First-principles data

Formula, Space group, System, Theory, Remark, Result
galena (PbS), Fm-3m, "Bi on S's site, in the growth that favours it most, with chemical potentials relative to the elements of 0 eV for Bi and -1.34 eV for S", r2SCAN+rVV10 with HSE06 band edges + a hydrogenic model with r2SCAN's band mass, not checked against measurements, formation energy with Fermi level at valence band top (charge 0) 1.49 eV
fluorinated bixbyite In₂O₃(111) at 10.1 F/nm², -, "etch step *InF3 + HF(g) → *InF3-F + H (on 1 O) (HF splitting its H-F bond), at a site with one In that starts bonded to O at 2.09, O at 2.17, O at 2.29, F at 2.11, F at 2.16 and F at 2.24 Å, 1.78 nm² cell", r2SCAN+rVV10, "not checked against measurements; the surface has many forms, and lower ones may exist", adsorption energy before reaction (negative if bound) -0.99 eV
bare rutile SnO2(110), -, "ordered monolayer of the carboxylic acid C19H38O2 (R-COOH → RCOO* + H*, R = octadecyl, H* on a surface anion), 2.33 molecules per nm², 1 per cell", rev-vdW-DF2, this kind of calculation missed its lab check; sensitive to the slab's thickness, "monolayer thickness (from the uncoated surface's top atom to the molecules', not counting H) 11.4 Å"
γ-InSe (R3m) doped with As on 6.25% of the Se sites (1.1×10²¹ cm⁻³), -, "3D bulk layered phase, charge-neutral ordered dopants, site bonded to 3 In, lower half of its layer along z, undoped r2SCAN+rVV10 cell, 3m dopant site, no spin-orbit", r2SCAN on r2SCAN+rVV10 geometries, "not checked against measurements; another form is close in energy, and other methods may prefer it", number of free holes per dopant 1
hexagonal B2 Ti1, P6/mmm, "bound N–vacancy pair, with the vacancy on the B site,", RPBE on rescaled r2SCAN geometries, not checked against measurements, log10 of the vacancies per host atom needed to trap half of the N (100 °C) -64.3; log10 of the vacancies per host atom needed to trap half of the N (400 °C) -35.6; log10 of the vacancies per host atom needed to trap half of the N (800 °C) -22.2
"initially bare α-Al2O3(0001), after replacing 7.3 O per nm² by S", -, surface area of 1.37 nm² per cell, r2SCAN+rVV10, "a rebuilt layer, which a real surface needn't reach", number of broken back bonds in the cell 9
the reaction AlH(acac)* → Al(acac)* + H* on Al-terminated Ni2Al3(10-11), -, acac: acetylacetonate, optB88-vdW//rev-vdW-DF2, the same calculation in rev-vdW-DF2 missed its lab check; an earlier saddle may be higher, activation barrier from the adsorbed reactant 0.60 eV
V_O–2H complex near the o-Hf₀.₅Zr₀.₅O₂(100)/a-Al₂O₃ interface, -, "in the amorphous Al₂O₃, 0.0 Å away from interface 1", r2SCAN meta-GGA, one site in one model; a metastable level in HSE06; the passivant doesn't stay bonded at the defect; a nearby site is lower; a lower state of another sort isn't counted; its depth differs with its charge; the same calculation in HSE06 missed its lab check, transition level above valence band of orthorhombic Hf0.5Zr0.5O2 (+4/+3) 3.35 eV